| formula | symmetry | method | density of states within about 0.2 eV of the Fermi level [states/eV per atom] |
|---|---|---|---|
| Hf2Ti3N5 | C2/m | DFT-PBE | 0.398 |